tetragonal GeS2 (I-42d)
functional: r²SCAN+rVV10
calculated Eg: 2.8 eV
measured: GeS2 (amorphous): optical gap = 3.2 eV (298 K, approximate)

(0001) rhombohedral ZrI2 surface (R-3m, rhombohedral)
functional: r²SCAN+rVV10
ionisation energy: 3.6 eV

rhombohedral MgPTe3 (R-3, rhombohedral)
functional: DFT (r2SCAN)
E_form: -0.4 eV atom⁻¹

(100) cubic LaSr7O8 surface (Fm-3m, cubic)
functional: r²SCAN+rVV10
surface formation energy: 0.6 J m-2